First-principles data

crystal & space group & system & method & result \\
\hline
CdHgS2 & P3m1 & +1.5% biaxial strain in the (0001) plane, other dimensions held & GGA-PBEsol & energy relative to the unstrained cell 4.268 meV/atom; mean in-plane stress, positive in tension 1.945 GPa \\
CoFe & P-6m2 & +2% uniaxial strain along [0001] & PET-OMAD-S (machine-learned potential) & energy relative to the unstrained cell 5.858 meV/atom; uniaxial stress, positive in tension 9.415 GPa \\
In6GaAlN8 & P3m1 & +1.5% biaxial strain in the (0001) plane & GFN1-xTB (tight binding) & energy relative to the unstrained cell 3.345 meV/atom; mean in-plane stress, positive in tension 2.193 GPa \\
Al3InAs4 & P-43m & +1% uniaxial strain along [110] & PBE+D3 & energy relative to the unstrained cell 0.673 meV/atom; uniaxial stress, positive in tension 0.929 GPa \\